Simulation summary

Ti2N2F (space group #139) by DFT-r2SCAN => ω_log (r2SCAN) 38.7 meV, clean-limit London penetration depth (r2SCAN) 57 nm, r2SCAN superconducting coherence length in the clean limit 56 nm, r2SCAN superconducting gap anisotropy on the Fermi surface 71 %, r2SCAN product λ⟨ω²⟩ of EPC constant and mean square phonon frequency 1233 meV²
V2AlC MAX phase by DFT-r2SCAN => ω_log (r2SCAN) 33.2 meV, clean-limit London penetration depth (r2SCAN) 56 nm, r2SCAN superconducting coherence length in the clean limit 1680 nm, r2SCAN product λ⟨ω²⟩ of EPC constant and mean square phonon frequency 643 meV²
Ti3Si2 (space group #127) by DFT-r2SCAN => ω_log (r2SCAN) 27.8 meV, r2SCAN product λ⟨ω²⟩ of EPC constant and mean square phonon frequency 319 meV²
W2B (space group #87) by DFT-r2SCAN => ω_log (r2SCAN) 20.0 meV, clean-limit London penetration depth (r2SCAN) 46 nm, r2SCAN superconducting coherence length in the clean limit 77 nm, r2SCAN superconducting gap anisotropy on the Fermi surface 36 %, r2SCAN product λ⟨ω²⟩ of EPC constant and mean square phonon frequency 522 meV²